Simulation summary

gas-phase H2O activation by MoBr4 through oxidative addition to yield MoH(OH)Br4 by ωB97M-V//ωB97X-D3(BJ) -> Eckart tunneling factor at the highest transition state (100 °C, singlet path) 3, Eckart tunneling factor at the highest transition state (200 °C, singlet path) 1.9, Eckart tunneling factor at the highest transition state (300 °C, singlet path) 1.5, Eckart tunneling factor at the highest transition state (400 °C, singlet path) 1.3
hydroxylated α-cristobalite SiO2(101) (single silanols, 4.9 OH/nm²), gain peak (mostly the symmetric C-H stretch of CH3 bonded to N) in the infrared difference spectrum (after less before, reacting groups only, field normal to the surface, 20 cm-1 line width) of the step O-Mo(NMe2)3* → O-MoH(NMe2)2* + MeN=CH2 (earlier: Mo(NMe2)4 binds at O-H and loses NMe2 as HNMe2), cell covering 1.6 square nanometres by r2SCAN+rVV10 (remark: not checked against measurements; the product may have lower forms) -> infrared intensity gained (per cell, as that of one line of the same height) 60 km/mol
the aqueous cleavage of the Ge-Si bond of GeH(SiH3)(OH)-SiH3 (a cluster model of SiGe) by HF2⁻ with NH4⁺, 3 further explicit waters, etchant at 1 mol/L, its parts already together, direct path with no adduct by ωB97M-V/SMD//B3LYP-D4 (remark: this method missed its lab check) -> Gibbs energy of the reactant complex relative to the separated reactants (25 °C) 25.7 kJ/mol, Gibbs energy of the transition state relative to the separated reactants (Ge-F forms, Ge-Si breaks and 2 H transfers, 25 °C) 143.9 kJ/mol, Gibbs energy of the product complex relative to the separated reactants (25 °C) -16.9 kJ/mol
the reaction PH3* → PH2* + H* on Al/Cu-terminated θ-CuAl2(101) by rev-vdW-DF2 (remark: this method missed its lab check) -> activation barrier from the adsorbed reactant 0.72 eV, energy of the transition state relative to the gas-phase reactant 0.11 eV